Simulation summary

Calculations on Ga on As's site near the interface of HfO2 on GaAs(110) (5.2 Å into the GaAs from interface 1, the upper (110) face of GaAs against HfO2, at a site bonded to 4 Ga) with TASK (remark: one site in one model; the same calculation in HSE06 missed its lab check) yield a 0/-1 trap level above the GaAs valence band edge of 0.37 eV and a -1/-2 trap level above the GaAs valence band edge of 0.56 eV.